Calculated properties

Calculations on Pd3Au4Al4 (Immm, no. 71) with r2SCAN yield a worst-axis ρ0λ of 17.2 ×10⁻¹⁶ Ω m².

With r2SCAN, we obtain for YPd3Ge2 (C2/m, no. 12) a worst-axis ρ0λ of 27.0 ×10⁻¹⁶ Ω m².

With r2SCAN, we obtain for Y5Ir4Si14 (P21/c, no. 14) a worst-axis ρ0λ of 53.0 ×10⁻¹⁶ Ω m².

With r2SCAN, we obtain for CmSiO4 (I41/amd) a worst-axis ρ0λ of 65.9 ×10⁻¹⁶ Ω m² and a transport spin polarization Pt of 100 %.

With r2SCAN, we obtain for TiCoGa5 (P4/mmm, no. 123) a worst-axis ρ0λ of 21.5 ×10⁻¹⁶ Ω m².

With r2SCAN, we obtain for Mg4In2Bi (I-42d, no. 122) a worst-axis ρ0λ of 20.2 ×10⁻¹⁶ Ω m².

With r2SCAN, we obtain for MgIr6Al5 (Immm, no. 71) a worst-axis ρ0λ of 23.1 ×10⁻¹⁶ Ω m².

With r2SCAN, we obtain for Sr4Pt3Ga (Pmm2) a worst-axis ρ0λ of 71.3 ×10⁻¹⁶ Ω m².

With r2SCAN, we obtain for Mg4NiPt3 (I4/mmm, no. 139) a worst-axis ρ0λ of 18.2 ×10⁻¹⁶ Ω m².

With r2SCAN, we obtain for LaMgSn2 (I-42m, no. 121) a worst-axis ρ0λ of 102 ×10⁻¹⁶ Ω m².

Calculations on BaAuN (C2/m, no. 12) with r²SCAN+rVV10 yield a worst-axis ρ0λ of 282 ×10⁻¹⁶ Ω m².

Calculations on V3Co3Pt2 (Pmmm, no. 47) with r2SCAN yield a worst-axis ρ0λ of 12.6 ×10⁻¹⁶ Ω m² and a transport spin polarization Pt of -12 %.